crystal; symmetry; functional; remark; minimum wavelength for anomalous GVD in a waveguide [nm]
Sr2Sn; Pnma; MPB, on r2SCAN with the gap of HSE06; the shortest wavelength that was tried; 2329
orthorhombic barium disilicide; -; MPB, on r2SCAN with the gap of HSE06; the shortest wavelength that was tried; 1077
monoclinic Mg2Te3O8; C2/c; MPB, on r2SCAN with the gap of HSE06; -; 703
orthorhombic InGaO2; Pbca; MPB, on r2SCAN with the gap of HSE06; the shortest wavelength that was tried; 1207